Calculated properties

| formula | symmetry | theory | remark | result |
|---|---|---|---|---|
| BaMnO$_4$ | Pnma, orthorhombic | HSE06 | the magnetic order is undecided | net magnetization 0.2 μ_B/atom |
| CuInGeS$_4$ | I-4, tetragonal | r2SCAN+rVV10 | - | average volume per atom 22 Å³ per atom |